rVV10 gives a sheet of WMo2ReSe8 (space group Pm) (1 layer) an enthalpy of formation of -0.3 eV per atom. vdW-DF2 predicts that the (110) face of AuCuF$_{6}$ (space group P2$_{1}$/c) (8.6 Å thick) (remark: doubtful: it includes the strain energy of another functional's geometry) has a γ$_{surf}$ of 0.5 J/m2. r2SCAN predicts that the (110) face of PtPd$_{3}$Au$_{2}$ (space group P4/mmm) (11.9 Å thick) has an electron work function of 5.3 eV. r2SCAN predicts that Ba4SiGe3N8 (space group P-4) has a hole eff. mass (directional harmonic avg.) of 1.432 mₑ, a median energy of optical excitations of 7.016 eV and a ΔE$_{mix}$ vs. I$\bar{4}$2d BaSiN$_{2}$ and I$\bar{4}$2d BaGeN$_{2}$ of 10.64 meV atom⁻¹. r2SCAN gives $\mathrm{V_{Mo}}^{0}$ (next to 1 S and 5 Se) in a sheet of Mo$_{3}$S$_{2}$Se$_{4}$ (simulation box of 27 atoms) (remark: doubtful) an electron affinity (EA) of 5.0 eV. rMS-RPBEl gives Pb2FeTaO6 (space group I4/m) (remark: not the ground state; doubtful) a CBM effective mass of 0.92 mₑ. PBEsol gives MnFe4 (space group Fmmm) a lattice parameter a of 2.772 Å, a length of lattice vector b of 3.924 Å, a c of 19.81 Å, a density ρ of 8.577 g/cm3, a mean nearest-neighbor separation of 2.402 Å and a smallest interatomic separation of 2.402 Å. HSE06 predicts that the (010) face of SrMgH$_{4}$ (space group Cmc2$_{1}$) (13.3 Å thick) has a valence band maximum below the vacuum level of 5.5 eV. v2-sregTM predicts that the (001) face of Ta$_{2}$Al (space group I4$_{1}$/amd) (12.9 Å thick) has an electronic DOS in a window of about ±0.2 eV centered on the Fermi energy of 0.598 states/eV per atom. r2SCAN gives CuAgAl$_{12}$ (space group C2/m) an electronic DOS in a window of about ±0.4 eV centered on the Fermi energy of 0.343 states/eV per atom. HSE06 predicts that the (001) surface of FeNiSe4 (space group P21/c) (11.5 Å film) has a largest atomic spin magnetic moment of 2.057 μ_B. OFR2 predicts that the (100) face of MgZnO$_{2}$ (space group P$\bar{4}$m2) (14.6 Å thick) has a valence band maximum below the vacuum level of 5.4 eV. r2SCAN predicts that Ru$_{2}$Ir$_{2}$Co$_{5}$Pt (space group C2/m) has a theoretical band gap of 0.0 eV. r2SCAN predicts that $\mathrm{Ir_{Pt}}$ (4-fold site) in Y$_{2}$Pt$_{3}$CuGe$_{4}$ (space group C222) (1 in every 9 substituted) has a lattice parameter a of 5.928 Å, a length of lattice vector b of 5.940 Å, a c of 10.26 Å, a mean dopant–neighbour distance over the 4 closest atoms of 2.459 Å and a volumetric strain based on volume per atom of -0.349 %. HSE06 predicts that Si substituting for N in CuNO3 (space group R-3c) (1 in 8) has a theoretical largest gap near E$_{F}$ of 0.532 eV, a theoretical gap between the highest occupied and lowest unoccupied levels of 0.000 eV, a net spin magnetic moment per cell of 1 μ_B and a largest atomic spin magnetic moment of 0.192 μ_B. PBEsol+SOC gives CeTiGe (space group I4/mmm) a magnetization M of 0.3 μB/atom. rVV10 gives TeAsCl (space group Cmc2$_{1}$) a CBM effective mass of 0.21 mₑ. r²SCAN+SOC gives the (110) face of NiCu$_{3}$ (space group P4/mmm) (3.5 Å thick) a magnetization M of 0.2 μB/atom. r2SCAN predicts that $\mathrm{I_{Se}}$ (next to 2 Cd and 2 Zn) in Cd$_{2}$Zn$_{3}$Se$_{2}$Te$_{3}$ (space group Cm) (1 in every 6 substituted) has a lattice parameter a of 14.44 Å, a length of lattice vector b of 4.374 Å, a c of 10.70 Å, a mean dopant–neighbour distance over the 4 closest atoms of 2.959 Å and a volumetric strain based on volume per atom of 3.454 %. r2SCAN predicts that $\mathrm{Zn_{Pt}}$ in Pt$_{2}$Al$_{3}$ (space group P$\bar{3}$m1) (3.57% Zn-doped) has an electronic DOS in a window of about ±0.4 eV centered on the Fermi energy of 0.163 states/eV per atom. LDA gives $\mathrm{V_{K}}^{0}$ in KBr$_{3}$ (potassium tribromide) (space group R$\bar{3}$m) (simulation box of 32 atoms) (remark: doubtful) a net spin magnetic moment per cell of 0.009 μ_B and a largest atomic spin magnetic moment of 0.001 μ_B. PBEsol predicts that the (001) face of tetragonal yttrium niobate (space group I4$_{1}$/a) (10.9 Å thick) has a valence band maximum below the vacuum level of 7.3 eV. PBEsol+DMFT predicts that FeCoNi$_{3}$ (space group Cm) has a largest screened d-shell local moment in the paramagnetic phase of 2.346 μ_B and a maximum equal-time d-shell moment of 2.648 μ_B. AM05 predicts that $\mathrm{S_{As}}$ (site 4 of 4) in In$_{6}$AlP$_{3}$As$_{4}$ (space group Cm) (1 in every 12 substituted) (remark: doubtful: it includes the strain energy of another functional's geometry) has a substitution energy of -1.2 eV.